Simulation summary

When the O primary knock-on atom (PKA) in Si<sub>2</sub>N<sub>2</sub>O (sinoite structure, axes c < b < a, bonded to 2 Si, 200-atom cell at 0 K, kicked about 3° off [010], 74° from pointing at a bonded neighbour, on a line that passes 1.6 Å from the Si atom 0.4 Å ahead, one trajectory after a recoil of 18.8 eV) is calculated with r2SCAN molecular dynamics, the potential energy increase ΔU with respect to the ideal lattice after 28.3 fs is 12.60 eV, the potential energy increase ΔU with respect to the ideal lattice after 41.78 fs is 14.26 eV, the potential energy increase ΔU with respect to the ideal lattice after 63.41 fs is 12.30 eV, the potential energy increase ΔU with respect to the ideal lattice after 94.25 fs is 14.03 eV, the potential energy increase ΔU with respect to the ideal lattice after 141.12 fs is 12.31 eV and the potential energy increase ΔU with respect to the ideal lattice after 209.39 fs is 12.70 eV.
When a recoiling S atom in WS2 (2H polytype, bonded to 3 W, 150-atom cell at 0 K, at r2SCAN+rVV10's lattice, kicked about 3° off [10-10], 65° from pointing at a bonded neighbour, on a line that passes 1.4 Å from the W atom 3.7 Å ahead, one trajectory after a recoil of 24.8 eV) is calculated with r²SCAN (remark: not checked against measurements; may be off, as a trajectory didn't conserve energy well), the maximum potential energy along the trajectory relative to the perfect crystal is 20.14 eV.
When the Sb primary knock-on atom (PKA) in cubic GaSb (F-43m) (bonded to 4 Ga, 144-atom cell at 0 K, kicked along [-0.08 -1 -0.75], 33° from pointing at a bonded neighbour, on a line that passes 0.7 Å from the Sb atom 4.3 Å ahead, one trajectory after a recoil of 17.2 eV) is calculated with r2SCAN molecular dynamics, the potential energy increase ΔU with respect to the ideal lattice after 7.33 fs is 0.72 eV, the potential energy increase ΔU with respect to the ideal lattice after 11.77 fs is 1.89 eV, the potential energy increase ΔU with respect to the ideal lattice after 16.41 fs is 3.48 eV, the potential energy increase ΔU with respect to the ideal lattice after 24.06 fs is 5.22 eV, the potential energy increase ΔU with respect to the ideal lattice after 35.81 fs is 4.53 eV and the potential energy increase ΔU with respect to the ideal lattice after 51.71 fs is 6.64 eV.
When the O primary knock-on atom (PKA) in HfO<sub>2</sub> (monoclinic baddeleyite structure, axes a < b < c, β = 99°, bonded to 3 Hf, 192-atom cell at 0 K, kicked along [1 -0.98 0.34], 17° from pointing at a bonded neighbour, on a line that passes 0.6 Å from the Hf atom 2.0 Å ahead, one trajectory after a recoil of 42.8 eV) is calculated with r2SCAN molecular dynamics (remark: the pseudopotentials are a few % off in the closest collision), the potential energy increase ΔU with respect to the ideal lattice after 311.56 fs is 16.72 eV, the potential energy increase ΔU with respect to the ideal lattice after 469.05 fs is 14.27 eV and the potential energy increase ΔU with respect to the ideal lattice after 701.54 fs is 10.46 eV.
When the Ga primary knock-on atom (PKA) in cubic GaP (F-43m) (bonded to 4 P, 144-atom cell at 0 K, kicked about 3° off [-1-1-1], 68° from pointing at a bonded neighbour, on a line that passes 2.1 Å from the P atom 4.0 Å ahead, one trajectory after a recoil of 9.95 eV) is calculated with PBEsol on r2SCAN geometries (remark: not checked against measurements), the maximum potential energy along the trajectory relative to the perfect crystal is 7.92 eV.
We ran r²SCAN on the Si primary knock-on atom (PKA) in hexagonal SiC (P6<sub>3</sub>mc) (4H polytype, on one of the polytype's inequivalent sites, bonded to 4 C, 192-atom cell at 0 K, kicked along [1 -0.61 -0.39 0.7], 33° from pointing at a bonded neighbour, on a line that passes 0.7 Å from the Si atom 3.0 Å ahead, one trajectory after a recoil of 81 eV) (remark: not checked against measurements) and found that its maximum potential energy along the trajectory relative to the perfect crystal is 64.47 eV.
When the F primary knock-on atom (PKA) in AlF<sub>3</sub> (α-AlF3 structure, bonded to 2 Al, 176-atom cell at 0 K, kicked about 3° off the line of one of its bonds, away from that neighbour, 29° from pointing at a bonded neighbour, 57° from the c axis, on a line that passes 0.8 Å from the F atom 5.0 Å ahead, one trajectory after a recoil of 39.1 eV) is calculated with r2SCAN molecular dynamics, the potential energy increase ΔU with respect to the ideal lattice after 2.82 fs is 4.61 eV, the potential energy increase ΔU with respect to the ideal lattice after 3.97 fs is 10.01 eV, the potential energy increase ΔU with respect to the ideal lattice after 6.44 fs is 14.69 eV, the potential energy increase ΔU with respect to the ideal lattice after 9.54 fs is 12.66 eV, the potential energy increase ΔU with respect to the ideal lattice after 14.05 fs is 14.14 eV and the potential energy increase ΔU with respect to the ideal lattice after 20.32 fs is 18.53 eV.
We ran r²SCAN on the Al primary knock-on atom (PKA) in hexagonal AlN (P6<sub>3</sub>mc) (wurtzite structure, bonded to 4 N, 192-atom cell at 0 K, kicked along [-0.52 1 -0.48 0.13], 41° from pointing at a bonded neighbour, on a line that passes 0.4 Å from the Al atom 3.1 Å ahead, one trajectory after a recoil of 61.6 eV) (remark: not checked against measurements) and found that its maximum potential energy along the trajectory relative to the perfect crystal is 47.26 eV.